Simulation summary

With r2SCAN + dilute-defect thermodynamics, we obtain for WSi2 (I4/mmm) (0.2 at.% W-rich) (remark: this method missed its lab check on diffusion in compounds; may not be converged with the cell's size) a Q_eff (Si vacancy, ∥ c, 300 °C), formation plus migration of 1.95 eV, a Q_eff (W vacancy, ∥ c, 300 °C), formation plus migration of 12.64 eV and an effective diffusion activation energy, interstitial Si, c direction, 300 °C, including formation and migration contributions of 9.82 eV.